Computed values

Crystal, Space group, System, Functional, Remark, Result
NiCuIr, Imma, at 4.5 GPa, HSE06, -, computed bandgap 0.0 eV
ordered Sr2Li2As0.5P0.5Bi, No. 187, -, PET-MAD-S 1.6 (machine-learned potential), -, incompressibility 36 GPa
ordered Sn0.5Ge0.5Se2, -, two-dimensional structure, SCAN, -, electron affinity 5.6 eV
TiVGe4, F222, +2.4% biaxial strain in the (001) plane, SevenNet-l3i5 (machine-learned potential), -, average volume per atom 16 Å³ per atom
Ag2Pd9Cr, No. 123, moments aligned ferromagnetically, TPSS, doubtful: it includes the strain energy of another functional's geometry, formation energy from the elements 0.0 eV/atom
BePb5S3Se3, No. 156, -, HSE06, -, computed bandgap 1.2 eV
UAg2O4, No. 139, -, TASK, -, directional harmonic mean hole mass ⟨1/mh*⟩⁻¹ 1.200 m_0
Ni2PbF6, No. 162, -, r2SCAN, doubtful, directional harmonic mean hole mass ⟨1/mh*⟩⁻¹ 2.298 m_0
Al2CoSi2, No. 12, -, LDA, doubtful: it includes the strain energy of another functional's geometry, formation energy from the elements -0.4 eV/atom
CuPt5P, No. 123, -, vdW-DF-C09, -, N(E) within ~0.2 eV of EF 0.759 states/eV per atom
Co5W, No. 65, "(001) biaxial strain, ε = -1.2%", PBEsol, -, average volume per atom 11 Å³ per atom
Zn2Ag2Ca3P4, No. 164, -, HSE06, -, computed bandgap 0.0 eV
CrLiRb2H6, No. 164, -, CAM-B3LYP, -, computed bandgap 8.2 eV
ordered K0.5Na0.5CuTe0.5Se0.5, No. 164, sheared by +1.8% between the [11-20] and [1-100] axes, r2SCAN, -, strain energy 0.787 meV/atom; shear stress 0.590 GPa
CoNbHfSi2, No. 12, -, HSE06, -, formation energy from the elements -0.7 eV/atom
Cd2SbPO6, No. 63, -, PBEsol, -, average volume per atom 14 Å³ per atom